First-principles data

formula	case	method	remark	thermochemical threshold energy at 0 K [eV]
gas-phase dissociative ionization e⁻ + SbCl2(OtBu) → SbCl2⁺ + OtBu + 2 e⁻	-	B2GP-PLYP-D3(BJ)//ωB97X-D3(BJ)	not checked against measurements	11.49
gas-phase ion-pair formation e⁻ + MgCp2(OH2) → MgCp2⁻ + H2O⁺ + e⁻	-	ωB97M-V//ωB97X-D3(BJ)	not checked against measurements	13.15
gas-phase dissociative electron attachment e⁻ + CrCp(OH) → CrCp⁻ + OH	-	CCSD(T)//ωB97X-D3(BJ)	not checked against measurements	3.74
the gas-phase dissociative ionization e⁻ + Si(OMe)3(acac) → Si(OMe)2(acac)⁺ + OCH3 + 2 e⁻	acac: acetylacetonato	r2SCAN-D4//ωB97X-D3(BJ)	not checked against measurements	8.36
dissociative ionization of gaseous CoCl(CO)3 by electron impact to give CoCl(CO)2 + CO⁺ + 2 e⁻	-	CCSD(T)//ωB97X-D3(BJ)	not checked against measurements; some of this molecule's thresholds have a large triples correction; a ground state's spin is unsure	15.05
the gas-phase dissociative ionization e⁻ + Mg(OH)(hfac) → Mg(hfac) + OH⁺ + 2 e⁻	hfac: hexafluoroacetylacetonato	r2SCAN-D4//ωB97X-D3(BJ)	not checked against measurements	17.63
gas-phase dissociative ionization e⁻ + PdCp(NH2) → PdCp⁺ + NH2 + 2 e⁻	-	CCSD(T)//ωB97X-D3(BJ)	not checked against measurements; some of this molecule's thresholds have a large triples correction	9.42
gas-phase ion-pair formation e⁻ + PCl2(hmds) → PCl2⁻ + hmds⁺ (rearranged) + e⁻	hmds: bis(trimethylsilyl)amido	ωB97M-V//ωB97X-D3(BJ)	not checked against measurements	7.66
the gas-phase ion-pair formation e⁻ + ScCl2(OSiMe3) → ScCl2⁺ + OSiMe3⁻ + e⁻	-	B2GP-PLYP-D3(BJ)//ωB97X-D3(BJ)	not checked against measurements	10.16
gas-phase dissociative ionization e⁻ + Sn(SMe)4 → Sn(SMe)3 + SMe⁺ (rearranged) + 2 e⁻	-	r2SCAN-D4//ωB97X-D3(BJ)	not checked against measurements	10.58
gas-phase dissociative electron attachment e⁻ + Zr(OEt)2 → Zr(OEt) + OEt⁻	-	CCSD(T)//ωB97X-D3(BJ)	not checked against measurements; a ground state's spin is unsure	3.28
gas-phase dissociative electron attachment e⁻ + Hf(OMe)4(thf) → Hf(OMe)3(thf)⁻ (as loosely held pieces) + OCH3	thf: tetrahydrofuran	PBE0-D3(BJ)//ωB97X-D3(BJ)	not checked against measurements	4.77
the gas-phase dissociative ionization e⁻ + SbH(tBu)2 → Sb(tBu)2 + H⁺ + 2 e⁻	-	CCSD(T)//ωB97X-D3(BJ)	not checked against measurements	16.43
gas-phase dissociative ionization e⁻ + MoCpCl2 → MoCpCl⁺ + Cl + 2 e⁻	-	CCSD(T)//ωB97X-D3(BJ)	not checked against measurements	10.45
the gas-phase dissociative ionization e⁻ + Rh(allyl)(CO)2 → Rh(CO)2⁺ + allyl + 2 e⁻	-	CCSD(T)//ωB97X-D3(BJ)	not checked against measurements; a ground state's spin is unsure	11.27
dissociative electron ionisation of isolated MoF5(NiPr2) (products: MoF5, rearranged NiPr2⁺, 2 e⁻)	-	ωB97M-V//ωB97X-D3(BJ)	not checked against measurements	6.39
the gas-phase ion-pair formation e⁻ + ReCl5 → ReCl4⁺ + Cl⁻ + e⁻	-	CCSD(T)//ωB97X-D3(BJ)	not checked against measurements	7.37
gas-phase dissociative ionization e⁻ + Te(NH2)(NHtBu) → Te(NH2)⁺ + NHtBu + 2 e⁻	-	ωB97M-V//ωB97X-D3(BJ)	not checked against measurements; a ground state's spin is unsure	10.28
the gas-phase dissociative electron attachment e⁻ + YCp2(SH) → YCp(SH)⁻ + Cp	-	PBE0-D3(BJ)//ωB97X-D3(BJ)	not checked against measurements	3.80
gas-phase dissociative ionization e⁻ + Se(NEtMe)2 → Se(NEtMe)⁺ + NEtMe + 2 e⁻	-	B2GP-PLYP-D3(BJ)//ωB97X-D3(BJ)	not checked against measurements	9.26
gas-phase dissociative electron attachment e⁻ + PMe2(SiMe3) → PMe2 + SiMe3⁻	-	r2SCAN-D4//ωB97X-D3(BJ)	not checked against measurements	2.14
gas-phase ion-pair formation e⁻ + ScCp2H → ScCp2⁺ + H⁻ + e⁻	-	PBE0-D3(BJ)//ωB97X-D3(BJ)	not checked against measurements	7.30
PCl2(hmds) + e⁻ → PCl2⁻ + hmds DEA channel in the gas phase	hmds: bis(trimethylsilyl)amido	ωB97M-V//ωB97X-D3(BJ)	not checked against measurements	2.09
gas-phase ion-pair formation e⁻ + Al(EtCp)Me2 → AlMe2⁺ + EtCp⁻ + e⁻	-	CCSD(T)//ωB97X-D3(BJ)	not checked against measurements	7.85
gas-phase ion-pair formation e⁻ + CoCp(CO)(thf) → CoCp(CO)⁻ + THF⁺ + e⁻	thf: tetrahydrofuran	ωB97M-V//ωB97X-D3(BJ)	not checked against measurements; a ground state's spin is unsure; spin-contaminated	8.89
gas-phase dissociative electron attachment e⁻ + SnMe3(NiPr2) → SnMe3 + NiPr2⁻	-	ωB97M-V//ωB97X-D3(BJ)	not checked against measurements	1.95
gas-phase dissociative ionization e⁻ + MoCpMe2 → MoMe2 + Cp⁺ + 2 e⁻	-	CCSD(T)//ωB97X-D3(BJ)	not checked against measurements; a ground state's spin is unsure	11.86
gas-phase dissociative electron attachment e⁻ + PdCl2(cod) → PdCl2⁻ + cod	cod: 1,5-cyclooctadiene	r2SCAN-D4//ωB97X-D3(BJ)	not checked against measurements	-0.77
the gas-phase dissociative ionization e⁻ + Co(CO)(NO)(thf) → Co(CO)(NO) + THF⁺ + 2 e⁻	thf: tetrahydrofuran	PBE0-D3(BJ)//ωB97X-D3(BJ)	not checked against measurements	10.06
the gas-phase dissociative ionization e⁻ + BCl2(NiPr2) → BCl2 + NiPr2⁺ (rearranged) + 2 e⁻	-	ωB97M-V//ωB97X-D3(BJ)	not checked against measurements	9.89
gas-phase ion-pair formation e⁻ + Co(CO)2(NO)(PMe3) → Co(CO)(NO)(PMe3)⁻ + CO⁺ + e⁻	-	B2GP-PLYP-D3(BJ)//ωB97X-D3(BJ)	not checked against measurements	15.05
gas-phase dissociative electron attachment e⁻ + Mg(iPr)2 → Mg(iPr) + iPr⁻	-	PBE0-D3(BJ)//ωB97X-D3(BJ)	not checked against measurements	2.25